Computed values

Formula & Case & Theory & Remark & Log10 of the reaction probability per collision from the gas (300 °C, if the layer doesn't block it) \\
\hline
reaction N₂H₄* → NH₂NH* + H* on Rh(111) precovered with 1.3 hfac per nm² & 1.57 nm² cell, hfac: hexafluoroacetylacetonate & harmonic transition-state theory on r²SCAN+rVV10//rev-vdW-DF2 & the same calculation in rev-vdW-DF2 missed its lab check on clean surfaces' barriers; any barrier to entering the layer is left out; the slab's lower magnetic state isn't used & 0.0 \\
Si₃H₈* → SiH₃SiH₂* + SiH₃* step on Si-terminated NiSi₂(111) already holding 5.2 CH₂CHCH₂* per nm² & A = 1.15 nm² & harmonic transition-state theory on rev-vdW-DF2 & this method missed its lab check on clean surfaces' barriers; the layer has a lower arrangement that the search missed; the surface itself rearranges; the search may have missed a lower arrangement of the layer; no saddle, and the path may rise further & -23.0 \\
the reaction Ru(CH3)Cp(CO)2* → RuCp(CO)2* + CH3* on Ru(0001) precovered with 10.1 O per nm² & 1.59 nm² cell & harmonic transition-state theory on r²SCAN+rVV10//rev-vdW-DF2 & the same calculation in rev-vdW-DF2 missed its lab check on clean surfaces' barriers; any barrier to entering the layer is left out; may be too fast, as any rise to the separated fragments isn't counted & -3.3 \\
dissociation of adsorbed Mo((CH₃)₃CN)2(N(CH₃)₂)2 into Mo((CH₃)₃CN)(N(CH₃)₂)2 and (CH₃)₃CN, both adsorbed, on molybdenum (321) precovered by 7.8 O atoms per square nanometre & A = 1.67 nm² & harmonic transition-state theory on optB88-vdW//rev-vdW-DF2 & the same calculation in rev-vdW-DF2 missed its lab check on clean surfaces' barriers; may be too fast, as any rise to the separated fragments isn't counted & 0.0 \\